First-principles data

CdTeMoO₆ [P-42₁m], ultrathin sheet, N = 2 layers / r2SCAN+D3(BJ)-ATM / cleavage energy Ecl: 0.48 J/m2
HfSnSe4 [C2/m], sheet, 1 layer / PET-MAD-S 1.6+D3(BJ) (machine-learned potential) / cleavage energy Ecl: 0.31 J/m2
GeH [P-3m1], sheet, 2 layers / DFT-LDA / cleavage energy Ecl: 0.16 J/m2
BiSbSe₂Te [R3m], ultrathin sheet, N = 2 layers / RPBE+D3 / cleavage energy Ecl: 0.31 J/m2
Ga₅InTe₆ [Cm], ultrathin sheet, 1-layer / DFT-LDA / cleavage energy Ecl: 0.16 J/m2
2H-NbS₂, ultrathin sheet, N = 5 layers / DFT-LDA / cleavage energy Ecl: 0.27 J/m2
CuSnO₂ [P4mm], ultrathin sheet, N = 4 layers / rVV10 / cleavage energy Ecl: 0.42 J/m2
BAs [P6₃/mmc], ultrathin sheet, N = 3 layers / rev-vdW-DF2 / cleavage energy Ecl: 0.35 J/m2
ordered In₀.₅Ga₀.₅Se [R3m], ultrathin sheet, 1-layer / PBE+D3(BJ) / cleavage energy Ecl: 0.30 J/m2
1T-TaS₂ [P-3m1], ultrathin sheet, 1-layer / PBE+D3(BJ) / cleavage energy Ecl: 0.59 J/m2
ZnSnTeSe [R3m], ultrathin sheet, N = 2 layers / rev-vdW-DF2 / cleavage energy Ecl: 1.16 J/m2
NbSSe [P-3m1], ultrathin sheet, 1-layer / PBE+D3(BJ) / cleavage energy Ecl: 0.54 J/m2
tetragonal SnO, ultrathin sheet, N = 2 layers / optB88-vdW / cleavage energy Ecl: 0.48 J/m2
Bi2Te3 [R-3m], sheet, 2 layers / PET-MAD-S 1.6+D3(BJ) (machine-learned potential) / cleavage energy Ecl: 0.33 J/m2
Sn2SSe3 [Pm], sheet, 3 layers / PBE+D3(BJ) / cleavage energy Ecl: 0.36 J/m2
CdI2-type SnSe₂, ultrathin sheet, N = 3 layers / PBEsol+D3 / cleavage energy Ecl: 0.42 J/m2
GeS₂ [P4₂/nmc], ultrathin sheet, N = 4 layers / PBE+D3(BJ) / cleavage energy Ecl: 0.32 J/m2
BiSbSeTe2 [P21/m], sheet, 2 layers / r2SCAN+D3(BJ) / cleavage energy Ecl: 0.31 J/m2
ordered W₀.₅Mo₀.₅O₃ [Pm], ultrathin sheet, N = 2 layers / rev-vdW-DF2 / cleavage energy Ecl: 0.32 J/m2
BiSbSTe₂ [R3m], ultrathin sheet, 1-layer / PBE+D3(BJ) / cleavage energy Ecl: 0.45 J/m2
B₂CTe [R3m], ultrathin sheet, 1-layer / rev-vdW-DF2 / cleavage energy Ecl: 0.67 J/m2
ordered Sn₀.₅Ge₀.₅Se₂ [C2/m], ultrathin sheet, 1-layer / PET-OMAD-S+D3(BJ) (machine-learned potential) / cleavage energy Ecl: 0.61 J/m2
Sn₃MgO₄ [Pmm2], ultrathin sheet, 1-layer / rev-vdW-DF2 / cleavage energy Ecl: 0.31 J/m2
ordered Bi₂S₀.₅Se₀.₅Te₂ [C2/m], ultrathin sheet, N = 2 layers / MACE-MPA-0+D3(BJ) (machine-learned potential) / cleavage energy Ecl: 0.43 J/m2
4H-SnS₂, ultrathin sheet, N = 2 layers / PBE+D3 / cleavage energy Ecl: 0.34 J/m2
Bi₂Sb₂As₃Br₃ [Cm], ultrathin sheet, 1-layer / PBE+D3(BJ) / cleavage energy Ecl: 0.21 J/m2
1T-PtSe2 [P-3m1], sheet, 3 layers / PBE+D3(BJ) / cleavage energy Ecl: 0.74 J/m2
1T-HfS2 [P-3m1], sheet, 3 layers / PBE+D3(BJ) / cleavage energy Ecl: 0.41 J/m2
α-MoO3 [Pnma], sheet, 1 layer / rev-vdW-DF2 / cleavage energy Ecl: 0.28 J/m2
Sn4S5Se3 [Pm], sheet, 2 layers / PBE+D3(BJ) / cleavage energy Ecl: 0.36 J/m2
MoTiS₄ [Pm], ultrathin sheet, N = 2 layers / PBE+D3(BJ) / cleavage energy Ecl: 0.59 J/m2
t-SnBaF₄, ultrathin sheet, N = 2 layers / PBE+D3(BJ) / cleavage energy Ecl: 0.27 J/m2